crystal, space group, system, functional, remark, result
β-trisilicon tetranitride, -, "P on the Si site complexed with a H interstitial defect, charge 0, atom: N with 1 H at 1.01 Å and 2 Si at 1.69 Å, 1.0 Å from the defect", r2SCAN, -, ground-state Bader charge of N -2.01 e; shift in the QTAIM atomic charge of N from its value in the defect-free crystal 0.30 e
BuSH adsorbed on bare Mo(110), -, "coverage 0.89 per nm², intact", r2SCAN+rVV10, "at best metastable, as a reacted form is lower in r2SCAN+rVV10", "substrate deformation energy E_def,sub 0.10 eV; adsorbate deformation energy 0.06 eV; interaction energy between the distorted adsorbate and distorted surface -2.21 eV; Ec^nl contribution to E_ads -0.51 eV"
LaIrIn5, P4/mmm, relaxed using the r2SCAN functional, r2SCAN, -, G/A (ballistic) across (001) 0.334 ×10¹⁵ S/m²; G/A (ballistic) across (100) 0.427 ×10¹⁵ S/m²; G/A (ballistic) across (110) 0.463 ×10¹⁵ S/m²; G/A (ballistic) across (101) 0.415 ×10¹⁵ S/m²; G/A (ballistic) across (111) 0.446 ×10¹⁵ S/m²
Rh_6 on α-cristobalite SiO2(101) with 4.9 F/nm², -, "lowest-energy structure found, unreacted with the surface", rev-vdW-DF2, the same calculation in r2SCAN+rVV10 missed its lab check; rests on an intact structure that is metastable against reacting with the surface, dissociation energy into adsorbed 4-atom and 2-atom clusters 4.55 eV; dissociation energy into adsorbed 3-atom and 3-atom clusters 5.32 eV
the reaction Al(CH2CHCH2)I2* → Al(CH2CHCH2)I* + I* on Al/Ni-terminated NiAl(110), -, -, r2SCAN+rVV10//rev-vdW-DF2, this method puts whole depositions too far uphill; a bond is so stretched that an adsorbate may be little more than its pieces, "surface reaction energy ΔE, each adsorbate in its own cell -0.11 eV"
single Na atom on freestanding monolayer 1H-MoSe2 with an O_Se substitutional defect in the upper face, -, -, HSE06+rVV10 on r2SCAN+rVV10 geometries, not checked against measurements, "out-of-plane diffusion barrier across the sheet from the top side, from the landing site 5.14 eV; penetration barrier from below, relative to the landing site 4.67 eV"
aluminium nitride, -, "Ag interstitial defect, in the lowest-energy configuration along its migration path", HSE06, not checked against measurements, "V_rel (q = +1, EF = VBM) 17.3 Å3; relaxation volume at charge +1, Fermi level at the bottom of the conduction band 24.3 Å3"
gas-phase reaction ZnH(NEt2) → ZnH(NHEt) + C2H4, -, -, r2SCAN-D4//PBE0-D3(BJ), not checked against measurements, "heat of reaction at 298 K (ΔH, negative if exothermic) 89.3 kJ mol⁻¹"